Computed values

We ran RPBE on r2SCAN+rVV10 geometries on one Mo atom on free-standing monolayer 1H-MoSe2 with a vacancy of one Mo and all its six Se neighbours (remark: the same calculation in r2SCAN+rVV10 missed its lab check; the empty opening is metastable) and found that its E_bind at the most favourable binding site, free-atom reference, positive when bound is 6.79 eV, its ETS − E_free atom for penetration through the sheet is -5.90 eV, its energy of the lowest-energy site referenced to the adatom on the pristine sheet is -6.32 eV and its energy at the top of the pass-through path measured from the adatom state on the pristine monolayer is -5.43 eV.
We ran rev-vdW-DF2 on r2SCAN+rVV10 geometries on one Li atom on free-standing graphene with a six-atom hole (one ring) (remark: the same calculation in r2SCAN+rVV10 missed its lab check) and found that its E_bind at the most favourable binding site, free-atom reference, positive when bound is 3.92 eV and its energy of the lowest-energy site referenced to the adatom on the pristine sheet is -2.61 eV.
When single Hf atom on free-standing monolayer 1H-TaS2 with a single Ta vacancy is calculated with rev-vdW-DF2 (remark: the same calculation in r2SCAN+rVV10 missed its lab check), the E_bind at the most favourable binding site, free-atom reference, positive when bound is 12.58 eV, the ETS − E_free atom for penetration through the sheet is -8.71 eV, the most favourable site energy per Hf atom relative to bulk Hf is -6.10 eV, the saddle-point energy for Hf permeation through the sheet, relative to bulk Hf is -2.22 eV, the energy of the lowest-energy site referenced to the adatom on the pristine sheet is -5.42 eV and the energy at the top of the pass-through path measured from the adatom state on the pristine monolayer is -1.55 eV.
When Al adatom on free-standing 1L 1H-MoS2 with one top-face S atom exchanged for O is calculated with HSE06+rVV10 on r2SCAN+rVV10 geometries (remark: the same calculation in r2SCAN+rVV10 missed its lab check), the E_bind at the most favourable binding site, free-atom reference, positive when bound is 2.47 eV, the ETS − E_free atom for penetration through the sheet is 1.43 eV, the energy of the lowest-energy site referenced to the adatom on the pristine sheet is -0.79 eV and the energy at the top of the pass-through path measured from the adatom state on the pristine monolayer is 3.11 eV.
We ran r2SCAN+rVV10 on single Mn atom on suspended monolayer h-BN with a B monovacancy, 2% biaxial tension applied (remark: this method missed its lab check) and found that its E_bind at the most favourable binding site, free-atom reference, positive when bound is 8.17 eV, its ETS − E_free atom for penetration through the sheet is -7.70 eV, its most favourable site energy per Mn atom relative to bulk Mn is -4.72 eV and its saddle-point energy for Mn permeation through the sheet, relative to bulk Mn is -4.25 eV.
We ran HSE06+rVV10 on r2SCAN+rVV10 geometries on single aluminum atom on free-standing graphene with a C monovacancy under a 6% biaxial tensile strain (remark: the same calculation in r2SCAN+rVV10 missed its lab check) and found that its E_bind at the most favourable binding site, free-atom reference, positive when bound is 8.40 eV and its energy of the lowest-energy site referenced to the adatom on the pristine sheet is -6.79 eV.
When one Pd atom on free-standing pristine monolayer 1T-TiS2 is calculated with rev-vdW-DF2 on r2SCAN+rVV10 geometries (remark: the same calculation in r2SCAN+rVV10 missed its lab check), the E_bind at the most favourable binding site, free-atom reference, positive when bound is 3.41 eV and the ETS − E_free atom for penetration through the sheet is -1.20 eV.
We ran HSE06+rVV10 on r2SCAN+rVV10 geometries on one strontium atom on an unsupported, defect-free monolayer of 1T-SnS2 (remark: the same calculation in r2SCAN+rVV10 missed its lab check) and found that its E_bind at the most favourable binding site, free-atom reference, positive when bound is 4.31 eV and its ETS − E_free atom for penetration through the sheet is -1.38 eV.
We ran rev-vdW-DF2 on r2SCAN+rVV10 geometries on one Ti atom on free-standing pristine monolayer 1T-ZrS2 (remark: the same calculation in r2SCAN+rVV10 missed its lab check; may not be converged) and found that its E_bind at the most favourable binding site, free-atom reference, positive when bound is 5.17 eV and its ETS − E_free atom for penetration through the sheet is -2.71 eV.
When isolated In atom on defective free-standing ML 1T-TiS2 (one V_S, upper S sublayer) is calculated with RPBE on r2SCAN+rVV10 geometries (remark: the same calculation in r2SCAN+rVV10 missed its lab check), the E_bind at the most favourable binding site, free-atom reference, positive when bound is 2.32 eV, the ETS − E_free atom for penetration through the sheet is 0.57 eV, the energy of the lowest-energy site referenced to the adatom on the pristine sheet is 0.06 eV and the energy at the top of the pass-through path measured from the adatom state on the pristine monolayer is 2.95 eV.
When a pair of substitutional Cl and S atoms on the Cu sublattice of cubic Cu (Fm-3m) (108-site supercell, 3.03 Å apart, on lattice sites 2.53 Å apart, sharing no host neighbours) is calculated with PBEsol on rescaled r2SCAN geometries (remark: the same calculation in r2SCAN missed its lab check on indium's pairs in Cu and Ag; the interaction reaches far, so further shells and periodic images may matter), the binding energy (positive for attraction) is 0.412 eV.
We ran r2SCAN+rVV10 on one K atom on free-standing monolayer 1H-WS2 with O in place of one S of the upper face (remark: this method missed its lab check) and found that its E_bind at the most favourable binding site, free-atom reference, positive when bound is 1.92 eV, its ETS − E_free atom for penetration through the sheet is 9.16 eV, its most favourable site energy per K atom relative to bulk K is -1.00 eV, its saddle-point energy for K permeation through the sheet, relative to bulk K is 10.08 eV, its energy of the lowest-energy site referenced to the adatom on the pristine sheet is -0.44 eV and its energy at the top of the pass-through path measured from the adatom state on the pristine monolayer is 10.64 eV.
We ran r²SCAN on the substitutional Mn-Mn pair on Co sites in cubic Co (Fm-3m) (108-site supercell, 2.60 Å apart, on lattice sites 2.48 Å apart, sharing 4 host neighbours, parallel moments) (remark: this method missed its lab check on indium's pairs in Cu and Ag; r2SCAN overstates cobalt's moment) and found that its binding energy (positive for attraction) is -0.071 eV.
When the Cu-S pair (Cu on Al's site and S off-centre on a vacant Al site) in Al (Fm-3m) (108-site supercell, 4.34 Å apart, on lattice sites 3.99 Å apart, sharing no host neighbours, S beside 3 Al) is calculated with r²SCAN (remark: this method missed its lab check on indium's pairs in Cu and Ag; may include binding to the vacancy beside S; may not be converged with the k-mesh), the binding energy (positive for attraction) is 0.001 eV.
We ran rev-vdW-DF2 on r2SCAN+rVV10 geometries on single Ca adatom on a free-standing pristine hexagonal SiO2 bilayer (remark: the same calculation in r2SCAN+rVV10 missed its lab check) and found that its E_bind at the most favourable binding site, free-atom reference, positive when bound is 0.45 eV and its ETS − E_free atom for penetration through the sheet is 1.08 eV.
We ran RPBE on r2SCAN+rVV10 geometries on single Ru atom on freestanding 1H-WS2 monolayer with one S vacancy in the top S layer (remark: the same calculation in r2SCAN+rVV10 missed its lab check) and found that its E_bind at the most favourable binding site, free-atom reference, positive when bound is 3.93 eV, its ETS − E_free atom for penetration through the sheet is 1.02 eV, its energy of the lowest-energy site referenced to the adatom on the pristine sheet is -2.00 eV and its energy at the top of the pass-through path measured from the adatom state on the pristine monolayer is 2.95 eV.
When isolated Cu atom on defective free-standing ML 1T-PtSe2 (one V_Se, upper Se sublayer) is calculated with r2SCAN+rVV10 (remark: this method missed its lab check), the E_bind at the most favourable binding site, free-atom reference, positive when bound is 3.77 eV, the most favourable site energy per Cu atom relative to bulk Cu is 0.36 eV and the energy of the lowest-energy site referenced to the adatom on the pristine sheet is -1.66 eV.
When Ca (single atom) / free-standing 1L h-BN with divacancy is calculated with r2SCAN+rVV10 (remark: this method missed its lab check), the E_bind at the most favourable binding site, free-atom reference, positive when bound is 6.83 eV, the ETS − E_free atom for penetration through the sheet is -4.58 eV, the most favourable site energy per Ca atom relative to bulk Ca is -4.60 eV, the saddle-point energy for Ca permeation through the sheet, relative to bulk Ca is -2.34 eV, the energy of the lowest-energy site referenced to the adatom on the pristine sheet is -6.64 eV and the energy at the top of the pass-through path measured from the adatom state on the pristine monolayer is -4.39 eV.
When single Al atom on freestanding 1H-WSe2 monolayer with two adjacent Se column vacancies (four Se atoms missing) is calculated with HSE06+rVV10 on r2SCAN+rVV10 geometries (remark: the same calculation in r2SCAN+rVV10 missed its lab check), the E_bind at the most favourable binding site, free-atom reference, positive when bound is 3.58 eV, the ETS − E_free atom for penetration through the sheet is -2.89 eV, the energy of the lowest-energy site referenced to the adatom on the pristine sheet is -2.55 eV and the energy at the top of the pass-through path measured from the adatom state on the pristine monolayer is -1.85 eV.
We ran r2SCAN+rVV10 on one Zr atom on free-standing graphene with a 21.8° tilt boundary of pentagons and heptagons (remark: this method missed its lab check) and found that its E_bind at the most favourable binding site, free-atom reference, positive when bound is 3.01 eV, its ETS − E_free atom for penetration through the sheet is 2.23 eV, its most favourable site energy per Zr atom relative to bulk Zr is 2.95 eV, its saddle-point energy for Zr permeation through the sheet, relative to bulk Zr is 8.19 eV, its energy of the lowest-energy site referenced to the adatom on the pristine sheet is -1.14 eV and its energy at the top of the pass-through path measured from the adatom state on the pristine monolayer is 4.10 eV.
When one ruthenium atom on an unsupported hexagonal BN monolayer with a 21.8° tilt boundary of five- and seven-membered rings, with N-N bonds is calculated with rev-vdW-DF2 on r2SCAN+rVV10 geometries (remark: the same calculation in r2SCAN+rVV10 missed its lab check), the E_bind at the most favourable binding site, free-atom reference, positive when bound is 2.20 eV and the energy of the lowest-energy site referenced to the adatom on the pristine sheet is -1.04 eV.
We ran rev-vdW-DF2 on r2SCAN+rVV10 geometries on a single Mg adatom on suspended graphene containing a triple vacancy (remark: the same calculation in r2SCAN+rVV10 missed its lab check) and found that its E_bind at the most favourable binding site, free-atom reference, positive when bound is 2.76 eV, its ETS − E_free atom for penetration through the sheet is -2.38 eV, its energy of the lowest-energy site referenced to the adatom on the pristine sheet is -2.61 eV and its energy at the top of the pass-through path measured from the adatom state on the pristine monolayer is -2.23 eV.
When one copper atom on an unsupported, defect-free monolayer of 1T-TiS2 is calculated with rev-vdW-DF2 on r2SCAN+rVV10 geometries (remark: the same calculation in r2SCAN+rVV10 missed its lab check), the E_bind at the most favourable binding site, free-atom reference, positive when bound is 3.11 eV and the ETS − E_free atom for penetration through the sheet is -1.12 eV.
We ran HSE06+rVV10 on r2SCAN+rVV10 geometries on one cesium atom on an unsupported, defect-free monolayer of 1T-HfS2 (remark: the same calculation in r2SCAN+rVV10 missed its lab check) and found that its E_bind at the most favourable binding site, free-atom reference, positive when bound is 2.89 eV.
When one Ir atom on free-standing monolayer 1H-MoS2 with one S vacancy in the top face, under 6% biaxial tensile strain is calculated with r2SCAN+rVV10 (remark: this method missed its lab check), the E_bind at the most favourable binding site, free-atom reference, positive when bound is 6.02 eV, the ETS − E_free atom for penetration through the sheet is -4.92 eV, the most favourable site energy per Ir atom relative to bulk Ir is 1.57 eV and the saddle-point energy for Ir permeation through the sheet, relative to bulk Ir is 2.67 eV.
We ran rev-vdW-DF2 on r2SCAN+rVV10 geometries on single Ag adatom on free-standing pristine graphene (remark: the same calculation in r2SCAN+rVV10 missed its lab check) and found that its E_bind at the most favourable binding site, free-atom reference, positive when bound is 0.16 eV and its ETS − E_free atom for penetration through the sheet is 10.60 eV.
When one K adatom on free-standing monolayer 1H-MoS2 with one Mo replaced by Re is calculated with HSE06+rVV10 on r2SCAN+rVV10 geometries (remark: the same calculation in r2SCAN+rVV10 missed its lab check), the E_bind at the most favourable binding site, free-atom reference, positive when bound is 2.19 eV, the ETS − E_free atom for penetration through the sheet is 7.92 eV, the energy of the lowest-energy site referenced to the adatom on the pristine sheet is -0.28 eV and the energy at the top of the pass-through path measured from the adatom state on the pristine monolayer is 9.84 eV.
When one ruthenium atom on an unsupported 1H-MoTe2 monolayer with a pair of tellurium vacancies stacked directly above one another in the two faces is calculated with HSE06+rVV10 on r2SCAN+rVV10 geometries (remark: the same calculation in r2SCAN+rVV10 missed its lab check), the E_bind at the most favourable binding site, free-atom reference, positive when bound is 5.09 eV, the ETS − E_free atom for penetration through the sheet is -4.71 eV, the energy of the lowest-energy site referenced to the adatom on the pristine sheet is -2.63 eV and the energy at the top of the pass-through path measured from the adatom state on the pristine monolayer is -2.25 eV.
We ran HSE06+rVV10 on r2SCAN+rVV10 geometries on one Mo atom on free-standing monolayer 1H-WSe2 with a vacancy of one W and three of its Se neighbours (cut from the upper face) (remark: the same calculation in r2SCAN+rVV10 missed its lab check) and found that its E_bind at the most favourable binding site, free-atom reference, positive when bound is 6.76 eV, its ETS − E_free atom for penetration through the sheet is -5.43 eV, its energy of the lowest-energy site referenced to the adatom on the pristine sheet is -6.00 eV and its energy at the top of the pass-through path measured from the adatom state on the pristine monolayer is -4.67 eV.
When isolated Na atom on defective free-standing ML 1T-ZrS2 (one V_S, upper S sublayer) is calculated with RPBE on r2SCAN+rVV10 geometries (remark: the same calculation in r2SCAN+rVV10 missed its lab check; a site away from the opening is lower), the E_bind at the most favourable binding site, free-atom reference, positive when bound is 2.06 eV and the energy of the lowest-energy site referenced to the adatom on the pristine sheet is 0.19 eV.
We ran rev-vdW-DF2 on r2SCAN+rVV10 geometries on a single Cl atom on freestanding graphene with a pore formed by removing one C₆ ring and replacing the 6 edge atoms with N (remark: barely checked against measurements) and found that its BE at the most stable site (vs. gas-phase atom, positive if bound) is 0.71 eV and its energy relative to ½ Cl2 (at its deepest site) is 0.71 eV.
We ran RPBE on r2SCAN+rVV10 geometries on single Mo adatom on free-standing pristine graphene (remark: the same calculation in r2SCAN+rVV10 missed its lab check) and found that its E_bind at the most favourable binding site, free-atom reference, positive when bound is -0.18 eV and its ETS − E_free atom for penetration through the sheet is 6.80 eV.